With r²SCAN+D3(BJ), we obtain for fluorite-type silica (remark: doubtful: it includes the strain energy of another functional's geometry) a structural energy difference relative to the Pa-3 form of 804.4 meV per atom.
Calculations on carbon dioxide-III in Cmce with r²SCAN+D3(BJ) yield a structural energy difference relative to the Pa-3 form of 8.32 meV per atom.
With WC, we obtain for molybdenum dioxide in Pbcn (remark: doubtful: it includes the strain energy of another functional's geometry) a structural energy difference relative to the Pa-3 form of -264.4 meV per atom.
Calculations on zinc peroxide in I4₁/amd with DFT-LDA (remark: doubtful: it includes the strain energy of another functional's geometry) yield a structural energy difference relative to the Pa-3 form of 571.4 meV per atom.
With rev-vdW-DF2, we obtain for phosphorus in P4₂/mnm a structural energy difference relative to the Pa-3 form of -404.8 meV per atom.
Calculations on CTe2 in Pbcn with DFT-LDA (remark: doubtful: it includes the strain energy of another functional's geometry) yield a structural energy difference relative to the Pa-3 form of -12.08 meV per atom.